Calculated properties

When AlSe3TeTlZn (space group P1, no. 1) ((001) in-plane biaxial strain of -1.5%) is calculated with HSE, the calculated VBM–CBM gap is 1.3 eV.

We ran GGA-PBEsol on CaZn3Te4 (space group P-4m2) and found that its calculated VBM–CBM gap is 1.2 eV.

We ran HSEsol on Ba2CdS3 (space group Immm) and found that its calculated VBM–CBM gap is 2.6 eV.

We ran mBJ on AuIrS2 (space group R-3m, no. 166) and found that its calculated VBM–CBM gap is 1.7 eV.

We ran HSE on AsBa4ITe2 (space group I4/mmm, no. 139) (fixed Ba4SbTe2I cell) and found that its calculated VBM–CBM gap is 1.5 eV.

We ran GW (G₀W₀@PBEsol) on Hf2H4SeS3 (space group Cm) and found that its calculated VBM–CBM gap is 2.1 eV.

Experimentally, unstrained Cu0.8Ni0.2 (alloy) has a band gap of 0 eV (metallic, no gap). We ran HSE on Cu4Ni (space group I4/m, no. 87) ((001) in-plane biaxial strain of -2.4%) and found that its calculated VBM–CBM gap is 0.0 eV.

When NbF4 (niobium(IV) fluoride) (space group I4/mmm, no. 139) (uniaxial [100] strain of +2%) is calculated with r²SCAN+rVV10, the calculated VBM–CBM gap is 0.0 eV.

When Pb4SnSe3Te2 (space group R3m) is calculated with LC-ωPBE, the calculated VBM–CBM gap is 4.1 eV.

We ran GGA-PBEsol on MgPt2ScY (space group I-4m2, no. 119) ((001) in-plane biaxial strain of +1%) and found that its calculated VBM–CBM gap is 0.0 eV.

We ran mTASK on Cl6NS2Sb (space group Immm, no. 71) (at 1.5 GPa) and found that its calculated VBM–CBM gap is 2.7 eV.

We ran HSE on IrMgPtTi (space group F-43m, no. 216) and found that its calculated VBM–CBM gap is 0.0 eV.